{"compound": "MgZnO2", "space_group": "P3m1", "system": "-1.5% biaxial strain in the (0001) plane", "method": "DFT (r2SCAN)", "mean electronic relative permittivity": 3.449, "long-wavelength refractive index (mean over directions)": 1.857}
{"compound": "ScTaIn2As2", "space_group": "F222", "method": "DFT (PBEsol)", "longest distance from As to its first shell of neighbours [Å]": 3.078}
{"compound": "InC", "space_group": "Fm-3m", "method": "PET-MAD-S 1.6 (machine-learned potential)", "shear modulus (Hill average) [GPa]": 60.60, "Young's modulus (Hill average) [GPa]": 159.0, "elastic constant C11 [GPa]": 246.7, "elastic constant C12 [GPa]": 88.38, "elastic constant C44 [GPa]": 50.63, "Poisson's ratio (Hill average)": 0.312}
{"compound": "titanium monosilicide", "space_group": "Fm-3m", "method": "DFT (PBEsol)", "density of states within about 0.2 eV of the Fermi level [states/eV per atom]": 0.301, "mean Fermi velocity [10⁵ m/s]": 3.488, "energy relative to the Pnma structure [meV/atom]": 365.1}
{"compound": "AlB2N2P", "space_group": "Cm", "system": "-0.5% axial strain in the [001] direction", "method": "PET-MAD-S 1.6+D3(BJ) (machine-learned potential)", "lowest optical phonon at the zone centre (negative if imaginary) [cm⁻¹]": 185.5}
{"compound": "InGaAl2N4", "space_group": "P-42m", "method": "DFT (PBEsol)", "calculated band gap [eV]": 1.7}
{"compound": "HfSnO4", "space_group": "P-3m1", "system": "ε_biax = +2% in the (0001) plane", "method": "GW (G0W0 from PBE)", "calculated smallest direct gap [eV]": 3.375}
{"compound": "cubic strontium titanium trioxide", "space_group": "Pm-3m", "system": "ε = -4.5% along [111], all other strain components zero", "method": "DFT (PBEsol)", "energy relative to the unstrained cell [meV/atom]": 27.58, "uniaxial stress, positive in tension [GPa]": -17.09}
{"compound": "MgPbSe2", "space_group": "R3m", "method": "DFT (r2SCAN)", "remark": "doubtful: it includes the strain energy of another functional's geometry", "formation energy [eV/atom]": -0.9}
{"compound": "B2 ScPt", "space_group": "Pm-3m", "method": "RPBE", "elastic constant C11 [GPa]": 183.6}
{"compound": "In3GaSe2S2", "space_group": "P3m1", "method": "r2SCAN+rVV10", "calculated smallest direct gap [eV]": 1.053}
{"compound": "PbHgSSe", "space_group": "R3m", "method": "SevenNet-0 (machine-learned potential)", "volume [Å³/atom]": 27}
{"compound": "layered perovskite Sr2MoO4", "system": "ε = +2.4% along [110], all other strain components zero", "method": "PET-MAD-S 1.6 (machine-learned potential)", "energy relative to the unstrained cell [meV/atom]": 4.865, "uniaxial stress, positive in tension [GPa]": 4.441}
{"compound": "ZnSn3O4", "space_group": "I4mm", "system": "+1% uniaxial strain along [001]", "method": "PBE+D3(BJ)", "electron effective mass [m_e]": 0.35}
{"compound": "PbGe3", "space_group": "P-6m2", "method": "DFT (PBEsol)", "remark": "doubtful: differences from other cells or methods may come from unequal k-meshes, smearings or other settings; without LO-TO splitting", "highest zone-center phonon [cm-1]": 263}
{"compound": "PdAu7", "space_group": "Cmmm", "method": "WC", "formation energy [eV/atom]": 0.0}